Formula & Case & Method & Remark & Result \\
\hline
an O vacancy with added S near the interface of orthorhombic Hf0.5Zr0.5O2(100) on amorphous SiO2 & 0.7 Å into the orthorhombic Hf0.5Zr0.5O2 from interface 1 & r²SCAN & one site in one model; a metastable level in HSE06; the defect moves or rebonds away from this site; includes a wider rearrangement of the stack; the same calculation in HSE06 missed its lab check & E_t − E_V (+6/+5, o-Hf0.5Zr0.5O2) 2.33 eV; E_t − E_V (+5/+4, o-Hf0.5Zr0.5O2) 0.49 eV \\
(V_O + Cl) near the interface of amorphous Al2O3 with overlying orthorhombic Hf0.5Zr0.5O2(100) & 0.0 Å from interface 1 on the amorphous Al2O3 side & TASK & one site in one model; the same calculation in HSE06 missed its lab check & E_t − E_V (+2/+1, o-Hf0.5Zr0.5O2) 0.59 eV; E_t − E_V (+1/-1, o-Hf0.5Zr0.5O2) 4.84 eV; E_t − E_V (-1/-2, o-Hf0.5Zr0.5O2) 5.13 eV \\